Th<sub>2</sub>CN in R-3m
functional: GGA-PBE
density: 11.06 g cm⁻³
ΔE vs. competing phases: -17 meV/atom
cohesive energy (E<sub>coh</sub>): 7.36 eV atom⁻¹
density of states at the Fermi energy: 0.34 per eV per atom

copper antimony ditelluride in P3m1
functional: r2SCAN meta-GGA
electronic dielectric permittivity ε<sub>el</sub> (r2SCAN meta-GGA): 32.55

NaAl<sub>6</sub>Ge in Cmcm
functional: r²SCAN+rVV10
maximum plasma frequency over all directions: 7.33 eV
ħω_p,max − ħω_p,min: 6.21 eV

Mg<sub>3</sub>SnTe in P3m1
functional: r²SCAN+rVV10
V/N: 27.9 Å³ per atom